{"compound": "a-SiO2 slab with 4.1 surface OH per nm²", "system": "tetraisopropoxohafnium adsorbed on a full inhibitor layer of bis(dimethylamino)dimethylsilane (bound by SiMe2(NMe2)2 + H* → SiC4H12N* + C2H7N; 2.1 per nm²), less one molecule per cell,, supercell area of 1.45 nm²", "method": "r2SCAN+rVV10", "remark": "crowded by its periodic images; one patch of a glass that a learned potential made; the reference layer relaxed to a lower form; the slab has a lower form", "nearest-neighbor distance from the molecule's O to surface H [Å]": 1.67, "precursor Hf height relative to the top of the undisturbed layer (highest heavy atom) [Å]": 0.1, "net Bader charge of the adsorbed molecule [e]": 0.04}
{"compound": "β-Si3N4(0001) with 6.0 × 10¹⁴ cm⁻² OH and 6.0 × 10¹⁴ cm⁻² NH", "system": "dicarbonyl(methylcyclopentadienyl)(nitrosyl)molybdenum adsorbed, supercell area of 1.50 nm²", "method": "r2SCAN+rVV10", "remark": "the slab has a lower form", "nearest-neighbor distance from the molecule's O to surface H [Å]": 2.12, "net Bader charge of the adsorbed molecule [e]": 0.01}